{"formula": "trigonal PtNi₂Cu₂Al₅", "sg": "P3m1, no. 156", "case": "neutral Ni self-interstitial (Niᵢ), 30 atoms per supercell, pure elements as reference", "xc": "r2SCAN meta-GGA", "remark": "doubtful: it includes the strain energy of another functional's geometry", "formation energy [eV]": -0.8}
{"formula": "tetragonal Ba₂ScTaO₆", "sg": "P4/mmm, no. 123", "case": "neutral O monovacancy (V_O) (next to 2 Sc), 30 atoms per supercell, pure elements as reference", "xc": "vdW-DF-C09", "remark": "doubtful: it includes the strain energy of another functional's geometry", "formation energy [eV]": 6.0}
{"formula": "CaFe2PAs", "sg": "I4mm", "case": "neutral Fe vacancy, 25-atom cell, from the pure elements", "xc": "DFT-LDA", "remark": "doubtful: it includes the strain energy of another functional's geometry", "formation energy [eV]": 1.0}
{"formula": "rhombohedral Hf₃Ge₃N₈", "sg": "R3, no. 146", "case": "neutral N self-interstitial (Nᵢ), 28 atoms per supercell, pure elements as reference", "xc": "PET-OMat-S (machine-learned potential)", "formation energy [eV]": 1.8}
{"formula": "rhombohedral ScAlO₃", "sg": "R3c, no. 161", "case": "neutral Sc on the Al site (Sc_Al), 40 atoms per supercell, pure elements as reference", "xc": "MACE-MPA-0+D3(BJ) (machine-learned potential)", "formation energy [eV]": -0.6}
{"formula": "Ba2IrO4", "sg": "I4/mmm", "case": "neutral O vacancy (next to 2 Ir), 35-atom cell, from the pure elements", "xc": "MACE-MPA-0 (machine-learned potential)", "formation energy [eV]": 2.8}
{"formula": "In2AlSbAs2", "sg": "P3m1", "case": "neutral Sb-on-Al antisite, 24-atom cell, from the pure elements", "xc": "PET-OMat-S (machine-learned potential)", "formation energy [eV]": 1.4}
{"formula": "cubic YTh₃", "sg": "Pm3̄m, no. 221", "case": "neutral Th on the Y site (Th_Y), supercell of 32 atoms, under thorium-rich conditions", "xc": "DFT (PBEsol)", "formation energy [eV]": 0.0}
{"formula": "orthorhombic W₃VS₈", "sg": "Pmm2, no. 25", "case": "neutral S monovacancy (v_S) (site 4 of 4), 24 atoms per supercell, pure elements as reference", "xc": "rev-vdW-DF2", "remark": "doubtful: it includes the strain energy of another functional's geometry", "formation energy [eV]": 3.5}
{"formula": "tetragonal InAl₂P₃", "sg": "I4̄m2, no. 119", "case": "neutral In self-interstitial (Inᵢ), 30 atoms per supercell, pure elements as reference", "xc": "DFT (PBEsol)", "remark": "doubtful: it includes the strain energy of another functional's geometry", "formation energy [eV]": 4.3}
{"formula": "cubic CsO4Cl", "sg": "F-43m", "case": "neutral O vacancy, 24-atom cell, from the pure elements", "xc": "PBE+D3(BJ)", "remark": "doubtful: it includes the strain energy of another functional's geometry", "formation energy [eV]": 0.3}
{"formula": "AlAs", "sg": "Pa-3", "case": "neutral Al vacancy, 32-atom cell, Al-rich", "xc": "PET-OMAD-S+D3(BJ) (machine-learned potential)", "formation energy [eV]": 2.6}
{"formula": "rhombohedral ZrTiNO", "sg": "R3m, no. 160", "case": "neutral Zr monovacancy (V_Zr), 28 atoms per supercell, pure elements as reference", "xc": "DFT-LDA", "remark": "doubtful: it includes the strain energy of another functional's geometry", "formation energy [eV]": 1.7}
{"formula": "monoclinic NaMgBO₃", "sg": "C2/c, no. 15", "case": "neutral Mg on the Na site (Mg_Na), 36 atoms per supercell, pure elements as reference", "xc": "r2SCAN meta-GGA", "formation energy [eV]": 2.8}
{"formula": "quartz (SiO₂)", "sg": "P3₁21, no. 152", "case": "neutral O monovacancy (V_O), supercell of 27 atoms, under silicon-rich conditions", "xc": "DFT (PBE)", "formation energy [eV]": 1.1}
{"formula": "monoclinic Mg₂GeSiN₄", "sg": "Pc, no. 7", "case": "neutral Mg on the Ge site (Mg_Ge), 32 atoms per supercell, pure elements as reference", "xc": "DFT (PBE)", "formation energy [eV]": 2.9}
{"formula": "rhombohedral In₇PAs₆", "sg": "R3, no. 146", "case": "neutral As monovacancy (V_As) (site 2 of 2), 28 atoms per supercell, pure elements as reference", "xc": "PET-OMat-S (machine-learned potential)", "formation energy [eV]": 2.2}
{"formula": "tetragonal NbP", "sg": "I4₁md, no. 109", "case": "neutral P on the Nb site (P_Nb), supercell of 36 atoms, under phosphorus-rich conditions", "xc": "PET-OMat-S (machine-learned potential)", "formation energy [eV]": 1.4}
{"formula": "triclinic In₆AlPAs₆", "sg": "P1, no. 1", "case": "neutral P self-interstitial (Pᵢ), 28 atoms per supercell, pure elements as reference", "xc": "DFT-LDA", "remark": "doubtful: it includes the strain energy of another functional's geometry", "formation energy [eV]": 1.9}
{"formula": "trigonal ordered LiCl₀.₅Br₀.₅", "sg": "P3m1, no. 156", "case": "neutral Cl monovacancy (V_Cl), 36 atoms per supercell, pure elements as reference", "xc": "DFT (PBEsol)", "formation energy [eV]": 4.7}
{"formula": "Ti2ZnSn", "sg": "Pmmm", "case": "neutral Ti vacancy, 32-atom cell, from the pure elements", "xc": "PET-OMAD-S (machine-learned potential)", "formation energy [eV]": 1.5}
{"formula": "beta-NaFeO2-type LiGaS₂", "case": "neutral S monovacancy (V_S) (site 2 of 2), 32 atoms per supercell, pure elements as reference", "xc": "r2SCAN meta-GGA", "formation energy [eV]": 3.1}
{"formula": "cubic Li₂MgSi", "sg": "P4̄3m, no. 215", "case": "neutral Si on the Mg site (Si_Mg) (next to 8 Li, 2 Mg and 4 Si), 32 atoms per supercell, pure elements as reference", "xc": "r2SCAN meta-GGA", "remark": "doubtful: it includes the strain energy of another functional's geometry", "formation energy [eV]": 1.8}
{"formula": "polar orthorhombic HfO₂", "sg": "Pca2₁, no. 29", "case": "neutral Hf monovacancy (V_Hf), supercell of 24 atoms, under hafnium-rich conditions", "xc": "SCAN", "remark": "doubtful: it includes the strain energy of another functional's geometry", "formation energy [eV]": 16.8}
{"formula": "Al2In2GaP5", "sg": "Pm", "case": "neutral Al-on-P antisite (site 6 of 10), 40-atom cell, from the pure elements", "xc": "DFT (PBE)", "formation energy [eV]": 3.3}
{"formula": "wurtzite AlP", "case": "neutral Al self-interstitial (Alᵢ), supercell of 36 atoms, under aluminum-rich conditions", "xc": "SevenNet-l3i5+D3(BJ) (machine-learned potential)", "formation energy [eV]": 1.6}
{"formula": "trigonal In₂NP", "sg": "P3m1, no. 156", "case": "neutral N self-interstitial (Nᵢ), 36 atoms per supercell, pure elements as reference", "xc": "PET-OMAD-S (machine-learned potential)", "formation energy [eV]": 1.7}
{"formula": "tetragonal Si", "sg": "I4₁/amd, no. 141", "case": "neutral monovacancy (V_Si), 32-atom supercell at -0.8% equibiaxial strain parallel to (001), pure elements as reservoirs", "xc": "SevenNet-l3i5 (machine-learned potential)", "formation energy [eV]": 2.1, "measured": "Si (Fd-3m): vacancy formation energy = 3.6 eV (error 0.2 eV)"}
{"formula": "monoclinic KLaTi₂O₆", "sg": "Cm, no. 8", "case": "neutral O monovacancy (V_O) (site 2 of 4), 30 atoms per supercell, pure elements as reference", "xc": "vdW-DF-C09", "remark": "doubtful: it includes the strain energy of another functional's geometry", "formation energy [eV]": 5.5}
{"formula": "tetragonal RuCuAl₄", "sg": "I422, no. 97", "case": "neutral C interstitial (Cᵢ), 24 atoms per supercell, pure elements as reference", "xc": "DFT (PBE)", "remark": "doubtful: it includes the strain energy of another functional's geometry", "formation energy [eV]": 0.8}
{"formula": "orthorhombic ZrPtSi₂", "sg": "Pmc2₁, no. 26", "case": "neutral Pt monovacancy (V_Pt), 32 atoms per supercell, pure elements as reference", "xc": "PET-OMat-S (machine-learned potential)", "remark": "doubtful: it relaxed to a cell whose proportions differ from the given one's by over 8%", "formation energy [eV]": 2.5}
{"formula": "C15 NbCr₂", "sg": "Fd3̄m, no. 227", "case": "neutral Cr on the Nb site (Cr_Nb), supercell of 24 atoms, under niobium-rich conditions", "xc": "PET-OMat-S (machine-learned potential)", "formation energy [eV]": 1.3}